We ran r2SCAN+rVV10 on the Im-3m Nb(111)/P6₃/mmc BaAgSb(0001) interface, coincidence cell 2 and found that its smallest cross-interface atomic separation is 2.87 angstrom and its interface dipole Δ is 2.57 eV. We ran r2SCAN+rVV10 on the F-43m ZnTe(110)/P2₁/c SrNb₂O₆(010) interface and found that its W_sep is 0.448 J/m², its smallest cross-interface atomic separation is 2.05 angstrom and its interface dipole Δ is 0.842 eV. We ran r2SCAN+rVV10 with HSE06 band edges on Cmc2₁ Ag₂GeS₃(010) covered by Pnma SrH₂(001) and found that its valence-band offset (SrH₂ minus Ag₂GeS₃) is -0.296 eV and its conduction-band offset (SrH₂ minus Ag₂GeS₃) is 2.29 eV. When the interface of AlGaN (Al content 31.25%) with AlGaN (Al content 25%), coherently strained to (0001)-oriented GaN is calculated with HSE06 + spin-orbit coupling (remark: this method failed a lab check: barrier for holes), the valence-band offset (Al₀.₃₁₂₅Ga₀.₆₈₇₅N minus Al₀.₂₅Ga₀.₇₅N) is -0.0395 eV. When the Fm-3m Pt(100)/Pnnm CrB₄(101) interface is calculated with r2SCAN+rVV10, the W_sep is 4.49 J/m², the smallest cross-interface atomic separation is 2.08 angstrom and the contact potential across the interface is 0.511 eV. We ran r2SCAN+rVV10 on Fm-3m MgS(100) on P63mc CdS(10-10) and found that its W_sep is 0.584 J/m², its smallest cross-interface atomic separation is 2.52 angstrom and its interface dipole Δ is -0.891 eV. We ran r2SCAN+rVV10 with HSE06 band edges on the Ru(10-10)/1L MoS₂ junction (remark: this method failed a lab check: a barrier's change between two contacts, against spectra) and found that its n-type Schottky barrier is 0.822 eV and its p-type Schottky barrier is 1.26 eV. When a P6/mmm LaGa₂(10-12)/Ia-3d Y₃Al₅O₁₂(100) stack is calculated with r2SCAN+rVV10 with HSE06 band edges (remark: this method failed a lab check: a barrier's change between two metals on one substrate), the n-type Schottky barrier is 1.27 eV and the p-type Schottky barrier is 4.98 eV.